Calculated properties

r2SCAN meta-GGA gives interstitial H at the Σ5 (310)[001] symmetric tilt grain boundary in rock-salt TiN (lowest-energy site, one solute atom per 0.57 nm²) a d_min(H-Ti) at the H solute of 1.73 Å, a d_min(H-N) at the H solute of 2.10 Å, a H solute charge from Bader analysis of -0.57 e and a volume of the Voronoi polyhedron around the H solute of 9.2 Å³.